Computed values

Eliashberg theory (on r2SCAN's linear response, with PBEsol's spin-orbit correction) gives orthorhombic Ba₂Pd₂Au (space group No. 64) (spin-orbit: if heavy) a r2SCAN-based isotropic Migdal–Eliashberg critical temperature corrected for spin-orbit interaction where applicable of 1.2 K, a r2SCAN superconducting critical temperature from the anisotropic Eliashberg equations with any spin–orbit coupling (SOC) correction applied of 1.4 K, a r2SCAN electron-phonon coupling constant λ including any spin-orbit correction of 0.62, an ω_log (r2SCAN, with any SOC correction) of 6.5 meV, a r2SCAN electronic specific heat coefficient γ, including any spin-orbit correction of 12.40 mJ/(mol K²) and a r2SCAN London penetration depth λ_L in the clean limit, including any SOC correction of 92 nm. isotropic Eliashberg theory in r2SCAN predicts that Ca2InGa (space group Fm-3m) (spin-orbit: if heavy) has a r2SCAN-based isotropic Migdal–Eliashberg critical temperature corrected for spin-orbit interaction where applicable of 1.9 K. Eliashberg theory (on r2SCAN's linear response, with PBEsol's spin-orbit correction) gives tetragonal Nb₂MoPb₅Te₂ (space group No. 123) (spin-orbit: if heavy) a r2SCAN-based isotropic Migdal–Eliashberg critical temperature corrected for spin-orbit interaction where applicable of 6.3 K, a r2SCAN superconducting critical temperature from the anisotropic Eliashberg equations with any spin–orbit coupling (SOC) correction applied of 7.0 K, an electron-phonon coupling constant of 1.63, an ω_log (r2SCAN, with any SOC correction) of 4.6 meV, a r2SCAN electronic specific heat coefficient γ, including any spin-orbit correction of 31.57 mJ/(mol K²) and a r2SCAN London penetration depth λ_L in the clean limit, including any SOC correction of 74 nm. isotropic Eliashberg theory in r2SCAN gives cubic ZrZn₃ (space group No. 221) (spin-orbit: if heavy) a r2SCAN-based isotropic Migdal–Eliashberg critical temperature corrected for spin-orbit interaction where applicable of 2.1 K. Eliashberg theory (on r2SCAN's linear response, with PBEsol's spin-orbit correction) predicts that orthorhombic Nb₇HTe₂ (space group No. 44) (spin-orbit: if heavy) has a r2SCAN-based isotropic Migdal–Eliashberg critical temperature corrected for spin-orbit interaction where applicable of 2.9 K, a r2SCAN superconducting critical temperature from the anisotropic Eliashberg equations with any spin–orbit coupling (SOC) correction applied of 3.1 K, an electron-phonon coupling constant of 0.65, an ω_log (r2SCAN, with any SOC correction) of 13.5 meV, a r2SCAN electronic specific heat coefficient γ, including any spin-orbit correction of 24.32 mJ/(mol K²) and a r2SCAN London penetration depth λ_L in the clean limit, including any SOC correction of 78 nm. isotropic Eliashberg theory in r2SCAN predicts that VRh3 (space group Pm-3m) (spin-orbit: if heavy) has a r2SCAN-based isotropic Migdal–Eliashberg critical temperature corrected for spin-orbit interaction where applicable of 0.0 K. isotropic Eliashberg theory in r2SCAN predicts that trigonal In₂Ti₉N₈ (space group No. 164) (spin-orbit: if heavy) has a r2SCAN-based isotropic Migdal–Eliashberg critical temperature corrected for spin-orbit interaction where applicable of 7.9 K. isotropic Eliashberg theory in r2SCAN gives hexagonal Be₃TiN₃ (space group No. 194) (spin-orbit: if heavy) a r2SCAN-based isotropic Migdal–Eliashberg critical temperature corrected for spin-orbit interaction where applicable of 6.4 K. isotropic Eliashberg theory in r2SCAN predicts that cubic ScZrTc₄ (space group No. 216) (spin-orbit: if heavy) has a r2SCAN-based isotropic Migdal–Eliashberg critical temperature corrected for spin-orbit interaction where applicable of 19.8 K. isotropic Eliashberg theory in r2SCAN predicts that Ti4P3S (space group P-3m1) (spin-orbit: if heavy) has a r2SCAN-based isotropic Migdal–Eliashberg critical temperature corrected for spin-orbit interaction where applicable of 0.0 K. Eliashberg theory (on r2SCAN's linear response, with PBEsol's spin-orbit correction) gives hexagonal InWN₂ (space group No. 187) (spin-orbit: if heavy) a r2SCAN-based isotropic Migdal–Eliashberg critical temperature corrected for spin-orbit interaction where applicable of 12.3 K, a r2SCAN superconducting critical temperature from the anisotropic Eliashberg equations with any spin–orbit coupling (SOC) correction applied of 12.7 K, a r2SCAN electron-phonon coupling constant λ including any spin-orbit correction of 0.80, an ω_log (r2SCAN, with any SOC correction) of 31.2 meV, a r2SCAN electronic specific heat coefficient γ, including any spin-orbit correction of 7.42 mJ/(mol K²) and a r2SCAN London penetration depth λ_L in the clean limit, including any SOC correction of 56 nm. isotropic Eliashberg theory in r2SCAN predicts that Ru2BeSi (space group Fm-3m) (spin-orbit: if heavy) has a r2SCAN-based isotropic Migdal–Eliashberg critical temperature corrected for spin-orbit interaction where applicable of 0.9 K. isotropic Eliashberg theory in r2SCAN predicts that hexagonal GaV₄N₃ (space group No. 194) (spin-orbit: if heavy) has a r2SCAN-based isotropic Migdal–Eliashberg critical temperature corrected for spin-orbit interaction where applicable of 3.4 K. isotropic Eliashberg theory in r2SCAN gives orthorhombic Mo₆B₅ (space group No. 38) (spin-orbit: if heavy) a r2SCAN-based isotropic Migdal–Eliashberg critical temperature corrected for spin-orbit interaction where applicable of 8.6 K. Eliashberg theory (on r2SCAN's linear response, with PBEsol's spin-orbit correction) predicts that trigonal ZrTa₂ (space group No. 164) (spin-orbit: if heavy) has a r2SCAN-based isotropic Migdal–Eliashberg critical temperature corrected for spin-orbit interaction where applicable of 14.0 K, a r2SCAN superconducting critical temperature from the anisotropic Eliashberg equations with any spin–orbit coupling (SOC) correction applied of 14.3 K, an electron-phonon coupling constant of 1.66, a logarithmic average phonon frequency ω_log of 9.6 meV, a r2SCAN electronic specific heat coefficient γ, including any spin-orbit correction of 26.37 mJ/(mol K²) and a r2SCAN London penetration depth λ_L in the clean limit, including any SOC correction of 67 nm. isotropic Eliashberg theory in r2SCAN gives hcp elemental ruthenium a r2SCAN-based isotropic Migdal–Eliashberg critical temperature corrected for spin-orbit interaction where applicable of 1.4 K.